Q: What does PBEsol give for Cs2K2Cd4AsP3 [Cm, monoclinic] (at 0.5 GPa) (remark: without LO-TO splitting)?
A: The top optical phonon is 302 cm⁻¹.

Q: What does vdW-DF3-opt2 give for LaPt2Mg2 [P4/mmm] (remark: without LO-TO splitting)?
A: The top optical phonon is 342 cm⁻¹.

Task: estimate the PBEsol result for VMn2 [C2/m, monoclinic] (lattice fixed to that of VMo2) (remark: doubtful; without LO-TO splitting).
Answer: top optical phonon 227 cm⁻¹

Q: What does HSE12s give for ScNb2Mn3 [P4/mmm] (remark: doubtful: the run may have ended in a false, metastable or unconverged electronic or spin state; without LO-TO splitting)?
A: The top optical phonon is 294 cm⁻¹.